Simulation summary

[r2SCAN] α-ZnSO4, (110) facet, O termination above O and O: O surface-atom displacement along the outward normal, referenced to the slab center = 0.01 Å